Simulation summary

* BaPb2NiO6 (P-31m, No. 162): DFT-PBE site magnetic moment (max.) 1.51 μ_B, net magnetization 0.00 T, FM stabilisation energy against the most favourable competing order -6 meV per magnetic atom
* Ta3SI7 (P3m1, No. 156), gap: HSE06, wavelength: 808, thickness: 500: an independent-particle absorption spectrum (r²SCAN+rVV10, shifted to HSE06's gap) computed energy of the absorption threshold above the fundamental gap 0.09 eV, refractive index at 808 nm 3.24, Δn(808 nm) 0.572
* Gd2S3 (Pnma, No. 62): DFT (r2SCAN) crystallographic density Dx 6.12 g cm⁻³, E_coh 5.74 eV per atom [experimental value: density 6.19 g/cm³ (orthorhombic)]
* RbBeVS4 (I-4): DFT (r2SCAN) computed band gap 1.47 eV
* NbW2MoB4 (Amm2): DFT (r2SCAN) crystallographic density Dx 11.78 g cm⁻³, energy relative to competing phases 3 meV per atom, E_coh 7.14 eV per atom, Fermi-level density of states 0.34 per eV per atom
* perovskite CaCoH3: DFT (r2SCAN) formation energy from the elements -0.52 eV per atom
* Cs3AgC4 (R-3m, No. 166): DFT (r2SCAN) formation energy from the elements 0.25 eV per atom
* Hf2Zr3PbSb3 (Cmcm, No. 63): r²SCAN+rVV10 net magnetic moment μ 0.00 μ_B/atom
* PbAl(OH)2F3 (P-1): r²SCAN+rVV10 crystallographic density Dx 5.58 g cm⁻³, energy relative to competing phases -14 meV per atom, E_coh 4.67 eV per atom [experimental value: density 5.47 g/cm³ (artroeite, single crystal, X-ray cell)]
* MnFeNi2 (Fm-3m, No. 225): DFT (r2SCAN) net magnetic moment μ 2.16 μ_B/atom
* MnCl2 (Pbcn, No. 60): r²SCAN+U+rVV10 computed band gap 4.20 eV
* RbPaSe3 (Pm-3m, No. 221): HSE06 with spin-orbit coupling Eg,dir − Eg (HSE06+SOC) 0.00 eV, HSE06 energy gap without minus with spin-orbit interaction 0.33 eV
* HgInGaTe4 (I-4): r²SCAN+rVV10 formation energy from the elements -0.37 eV per atom
* CaMn4O8 (C2/m, No. 12): r²SCANh net magnetic moment μ 0.00 μ_B/atom
* Zr4VGaSb2 (I4/mcm): DFT-PBE formation energy from the elements -0.63 eV per atom
* VSO4 (Cmcm, No. 63): r²SCAN+U computed lowest direct bandgap 3.25 eV